Calculated properties

Ga5PAs4 in R3m, +1.5% biaxial strain in the (0001) plane, other dimensions held; TPSS; harmonic average of the effective mass of holes over crystal directions 0.114 m₀
scheelite strontium tungstate, +3.6% [001] uniaxial strain; DFT (PBE); harmonic average of the effective mass of holes over crystal directions 2.493 m₀
AlLaO6Sc2 in R3, #146, P = 12 GPa; DFT (PBE); harmonic average of the effective mass of holes over crystal directions 1.875 m₀
zinc aluminate spinel in Fd-3m, #227, +1.2% equibiaxial strain in (001); rSCAN (remark: doubtful); harmonic average of the effective mass of holes over crystal directions 0.943 m₀
AsGe2SbSe5 in P3m1, #156; GLLB-SC; harmonic average of the effective mass of holes over crystal directions 0.184 m₀
monoclinic zirconium oxide; DFT (PBEsol) (remark: doubtful); harmonic average of the effective mass of holes over crystal directions 2.646 m₀
GeSi7C8 in P3m1, -1.5% uniaxial strain along [0001]; GFN1-xTB (tight binding); harmonic average of the effective mass of holes over crystal directions 0.889 m₀; strain energy 3.398 meV atom⁻¹; σ (uniaxial, tension positive) -6.370 GPa
BaHf2O6Sr in P4/mmm, #123, P = 4.5 GPa; DFT (PBEsol) (remark: doubtful); harmonic average of the effective mass of holes over crystal directions 1.192 m₀